{"compound": "C_i near the nitrided SiO2/4H-SiC(11-20) interface", "system": "interface 2, 0.1 Å into a-SiO2, bonds to 1 H + 1 N + 1 Si (q = +2) and to 1 O + 2 Si (q = -2)", "method": "HSE06", "remark": "one site in one model; one charge is only metastable; includes a wider rearrangement of the stack; its rebonding leaves an atom further out short of a bond; not converged with the cell's size; this method missed its lab check", "transition level above valence band of 4H-SiC (-1/-2) [eV]": 3.22, "transition level below conduction band of 4H-SiC (-1/-2) [eV]": -0.09, "transition level above valence band of amorphous SiO2 (-1/-2) [eV]": 5.82, "transition level below conduction band of amorphous SiO2 (-1/-2) [eV]": 1.65}